DFT results

Crystal	Symmetry	Method	Result
AlB2-type zirconium diboride	-	PBEsol	mean density of states in a window of roughly ±0.4 eV centred on E_F 0.107 states/eV per atom; intraband plasma frequency ω_p (isotropic average) 4.471 eV; ħω_p,ab 4.529 eV; intraband plasma frequency ω_p (E ∥ c) 4.353 eV; ρ_0λ averaged over transport directions 22.72 10⁻¹⁶ Ω m²; in-plane ρ_0 × λ (⊥ c) 22.13 10⁻¹⁶ Ω m²
Hf4ZnSnN2	P-6m2	HSEsol	mean density of states in a window of roughly ±0.2 eV centred on E_F 0.272 states/eV per atom